Simulation summary

Within DFT-HSE06, AuInS2 (space group P42/m, no. 84) (+1% (001) biaxial strain, out-of-plane dimension fixed) is found to have a calculated electronic band gap of 3.72 eV.

Within DFT-PBEsol, HgMg4Se2Te3 (space group R3m, no. 160) (ε = +1.6% along [11-20], all other strain components zero) is found to have a calculated smallest direct gap of 0.696 eV.

Within HSE06+D3, C2Cl4N3P (space group Cmcm, no. 63) (+1.5% (010) biaxial strain) is found to have a mean atomic volume of 21.0 Å3/atom.

Within DFT (LDA), Co2RuNi2Al5 (space group P4mm) is found to have a net magnetization of 0.01 μB/atom.